1. initially adsorbate-free Cu(111) slab with S added at an areal density of 6.1 nm⁻², recoil ejection of S from the surface, 0.66 nm² slab at 0 K, outermost S with 3 bonds to substrate Cu, launched at 4.769 eV along the outward normal, single run: r2SCAN molecular dynamics maximum restoring force on the S atom 3.61 eV/Å, upward displacement of the S atom at maximum force 0.69 angstrom, emission angle with respect to the normal at the moment the sulfur escapes the surface 0 degrees, lateral KE of the ejected S as it comes clear 0.00 eV, slab kinetic energy as the S atom clears the surface 0.18 eV, maximum substrate atom displacement at the moment of S escape 0.25 angstrom